{"formula": "ordered Hf₀.₂₅Ti₀.₇₅O₂", "sg": "P2/m, no. 10", "case": "substitutional vanadium impurity at the Ti site (site 1 of 2), 1/6 substitution", "xc": "PBE", "calculated max. energy gap near EF [eV]": 0.955, "calculated energy of the lowest unoccupied state relative to the highest occupied state [eV]": 0.332}
{"formula": "Al₂In₄N₃P₃", "sg": "Cm, no. 8", "xc": "PBE", "ρ_calc [g/cm^3]": 4.764, "mean distance to the closest neighbouring atom [angstrom]": 2.144, "lattice parameter a [angstrom]": 6.478, "lattice constant b [angstrom]": 11.22, "cell length c [angstrom]": 6.214, "angle between the a and c axes of the conventional cell [deg]": 90.09}